Simulation summary

mBEEF run on monoclinic Mo2SSeTe2 in C2/m, No. 12, sheet, 1 layer (remark: doubtful) finished: electron affinity = 4.7 eV
rVV10 run on orthorhombic MoNbV2S8 in Imm2, No. 44 finished: lattice parameter along the a axis = 3.262 Å, b-axis lattice constant = 24.25 Å, unit cell dimension c = 5.653 Å
r²SCAN+rVV10 run on tetragonal Co3ZrSc2 (101) in P4/mmm, No. 123, 11.8 Å film (remark: doubtful: it includes the strain energy of another functional's geometry) finished: surface energy per unit area = 2.5 J/m2
LDA run on tetragonal YLa4Se5 (110) in I4/mmm, No. 139, 6.0 Å film (remark: doubtful: it includes the strain energy of another functional's geometry) finished: surface energy per unit area = 0.6 J/m2
r²SCAN run on tetragonal CuSc2Se4 in I4_1/amd, No. 141, Cl replacing Se, 1 in 16 finished: N(E) within ~0.4 eV of EF = 0.465 states/eV per atom
GGA-PBEsol run on hexagonal Ti4SiC2Sb in P-6m2, No. 187, neutral antisite Ti on the Sb sublattice, 32-atom cell, from the pure elements finished: formation enthalpy = 0.4 eV
HSE06+D3(BJ) run on trigonal Sn3ZrS8 in P-3m1, No. 164, P replacing S (site 4 of 4), 1 in 24 finished: theoretical largest Eg near the Fermi energy = 0.979 eV, theoretical HOMO-LUMO gap = 0.979 eV, total spin magnetic moment of the cell = 1 μB, maximum local spin moment = 0.306 μB
r²SCAN+rVV10 run on TiCl2 in R3m, sheet, 4 layers finished: energy of cleavage = 0.3 J/m2
HSE06 run on NaKGe2As2, (11-20) film, about 8 Å thick, with Ag for the outermost Na (remark: doubtful: the cells may differ in a second way, such as a distortion that only some of them made, so their differences needn't come from the stated change) finished: theoretical Eg^dir = 1.260 eV
r²SCAN run on δ′-Ti2N (101) in I4_1/amd, No. 141, 11.2 Å film finished: N(E) within ~0.2 eV of EF = 0.700 states/eV per atom
GGA-PBEsol run on rhombohedral AlCdAsS in R3m, No. 160 finished: volume per atom = 24 Å³/atom
vdW-DF-cx run on CsCl-type PdCa, neutral B interstitial defect, 32-atom cell, Ca-rich (remark: doubtful: it includes the strain energy of another functional's geometry) finished: formation enthalpy = 1.4 eV
r²SCAN run on tetragonal Ga5Co2Hf in I4/mmm, No. 139 finished: N(E) within ~0.2 eV of EF = 0.369 states/eV per atom, spin polarisation in the vicinity of the Fermi level = 10.27 %, maximum local spin moment = 0.408 μB
HSE06 run on tetragonal Zn2Ag4Ca in I4/mmm, No. 139 finished: theoretical band gap = 0.0 eV
TM run on TiNiAl6 in C2 (remark: doubtful: it includes the strain energy of another functional's geometry) finished: E_form = -0.3 eV/atom
r²SCAN run on trigonal Nb3ZrCN3 in P3m1, No. 156, neutral C vacancy, 32-atom cell finished: N(E) within ~0.4 eV of EF = 0.363 states/eV per atom
PET-OMat-S (machine-learned potential) run on trigonal Al9CuAg2 in P-3, No. 147, neutral Ag interstitial, 36-atom cell, from the pure elements finished: formation enthalpy = 0.6 eV
PET-OMAD-S (machine-learned potential) run on orthorhombic Al3PtTaTi (110) in Amm2, No. 38, 8.2 Å film finished: surface energy per unit area = 2.1 J/m2
r²SCAN run on hexagonal GaZnHf4N2 in P-6m2, No. 187 finished: lattice parameter along the a axis = 3.215 Å, unit cell dimension c = 13.79 Å
HSE06 run on NbCoSi in P4/nmm, (001) surface, 18.5 Å film finished: work function = 3.4 eV
rVV10 run on monoclinic Sn2Ge2S3Se5 in Pm, No. 6 finished: E_form = -0.2 eV/atom
r²SCAN run on YNiAl3 in Pnma, (001) surface, 15.8 Å film finished: N(E) within ~0.2 eV of EF = 0.406 states/eV per atom
rVV10 run on monoclinic ReMoS4 in Cm, No. 8, sheet, 1 layer finished: E_form = -0.6 eV/atom
HSE06 run on tetragonal Ga2AgPtSr (100) in P4/nmm, No. 129, 6.6 Å film (remark: doubtful: it includes the strain energy of another functional's geometry) finished: surface energy per unit area = 0.9 J/m2
GGA-PBEsol run on TaIr3Si2 in P4/mmm finished: N(E) within ~0.4 eV of EF = 0.477 states/eV per atom, polycrystalline shear modulus in the Voigt-Reuss-Hill approximation = 123.3 GPa, VRH Young's modulus = 324.0 GPa, single-crystal elastic constant C11 = 535.0 GPa, single-crystal elastic constant C12 = 104.5 GPa, single-crystal elastic constant C13 = 222.5 GPa
HSE12 run on tetragonal AuKC2 (110) in P4/mmm, No. 123, 12.0 Å film (remark: doubtful: it includes the strain energy of another functional's geometry) finished: surface energy per unit area = 0.1 J/m2
HSE06+D3(BJ) run on trigonal Ta2Hf3S3Se7 in P3m1, No. 156, neutral Se vacancy (site 7 of 7), 45-atom cell finished: N(E) within ~0.4 eV of EF = 0.361 states/eV per atom
HSE06 run on Pt4Pd5In4 in P-1, neutral Pt vacancy (site 1 of 2), 26-atom cell finished: N(E) within ~0.4 eV of EF = 0.327 states/eV per atom
MACE-MPA-0 (machine-learned potential) run on Ta2TiO6 in P42/mnm finished: lowest zone-center optical phonon frequency (negative if imaginary) = 61.61 cm⁻¹
SOGGA run on Ga7PAs2Sb4 in Cm, S substituting for As (site 2 of 2), 1 in 6 (remark: doubtful: it includes the strain energy of another functional's geometry) finished: substitution energy = 0.0 eV
GGA-PBEsol run on monoclinic MoYN3 (001) in C2/c, No. 15, 5.8 Å film finished: theoretical band gap = 1.4 eV
r²SCAN run on tetragonal Au2LaGe2 in P4/nmm, No. 129, neutral antisite La on the Au sublattice (5-fold site), 30-atom cell finished: mean outward displacement of first-shell atoms from the defect site = 0.335 Å, largest displacement of a host atom = 0.515 Å